Computed values

Crystal & Space group & Case & Theory & Displacement of Ag from the lattice site [Å] \\
\hline
indium gallium zinc oxide & R3m, no. 160 & Ag atom occupying a Ga lattice site (Ag$_{\mathrm{Ga}}$), ordered model, neutral & r²SCAN & 0.02 \\